Computed values

Rb₂ReBr₅Cl in I4mm, No. 107; r2SCAN+rVV10; size of the spin moment per rhenium atom with spin-orbit interaction included 1.78 μB
Ti₂AuGa in P4/mmm, No. 123; r²SCAN; size of the spin moment per titanium atom with spin-orbit interaction included 0.72 μB
Co₃Rh₂Pt₂ in C2/m, No. 12; r²SCAN; size of the spin moment per cobalt atom with spin-orbit interaction included 2.17 μB; size of the spin moment per rhodium atom with spin-orbit interaction included 0.73 μB; size of the spin moment per platinum atom with spin-orbit interaction included 0.38 μB; total spin moment (SOC included) 8.29 μB per formula unit
TiTa₂Se₄S₂ in P3m1, No. 156; r2SCAN+rVV10; size of the spin moment per tantalum atom with spin-orbit interaction included 0.32 μB; total spin moment (SOC included) 1.24 μB per formula unit